Computed values

At the PBEsol level, MgPbSSe in #160 (-1.2% uniaxial strain along [0001]) shows a cell volume per atom of 22.8 Å³ per atom. According to r2SCAN, V$_2$CrTi in #123 has a DOS within ~0.2 eV of E$_F$ of 1.586 states/eV per atom, a ⟨v$_F$⟩ of 3.524 10⁵ m/s, a Voigt–Reuss–Hill shear modulus of 33.82 GPa, a Hill-averaged Young's modulus of 95.52 GPa, an elastic stiffness c11 of 241.3 GPa and an elastic stiffness c12 of 164.2 GPa. According to LDA, Cu2Ag in I4/mmm (on the lattice of Pd2Ag) has a computed VBM–CBM gap of 0.00 eV. According to PBEsol, Cd2GeSe4 in Aem2 (remark: doubtful: it relaxed to a cell whose proportions differ from the given one's by over 8%) has a ΔH$_f$ of -0.36 eV/atom. According to r2SCAN, MnFeRhGe in F-43m has a total magnetic moment per atom of 1.05 Bohr magnetons per atom. According to MACE-MPA-0 (machine-learned potential), Sm2Au2In in Cmmm has a ΔH$_f$ of -0.75 eV/atom. At the TASK level, TiSnPtS$_6$ in #146 (-1% biaxial strain in the (0001) plane) (remark: doubtful) shows an electron band mass of 1.39 m_0. According to vdW-DF3-opt1, WZrS$_4$ in #35 has a cell volume per atom of 19.8 Å³ per atom. At the WC level, MgW$_2$O$_6$ in #162 (remark: doubtful: it includes the strain energy of another functional's geometry) shows a ΔH$_f$ of -2.17 eV/atom. According to PBEsol, Y$_2$Mn$_2$Ga$_2$Ge in #12 has a cell volume per atom of 18.2 Å³ per atom. At the BEEF-vdW level, PtNi$_2$ in #164 (on the lattice of CoNi2) shows a computed VBM–CBM gap of 0.00 eV. According to PBEsol, Hf$_3$TaP$_4$ in #156 has a DOS within ~0.2 eV of E$_F$ of 0.320 states/eV per atom. At the PBEsol level, BaCdAsF in #129 (-0.75% uniaxial strain along [001]) shows an average Poisson strain of 0.204 %. At the TASK level, Cd$_3$SeTe$_2$ in #71 shows a DOS within ~0.2 eV of E$_F$ of 0.139 states/eV per atom. According to PBEsol+SOC, Ti3Mn2Pd in P4/mmm has a DOS within ~0.2 eV of E$_F$ of 0.462 states/eV per atom. At the rev-vdW-DF2 level, LuInTe$_3$ in #36 shows a ΔH$_f$ of -0.77 eV/atom.